Simulation summary

With DFT-PBEsol, we obtain for B2 AlIr (+3% uniaxial strain along [110], other dimensions held) a calculated VBM–CBM gap of 0.00 eV. Calculations on Co4FePt [#25] with DFT-HSE06 yield a calculated VBM–CBM gap of 0.00 eV.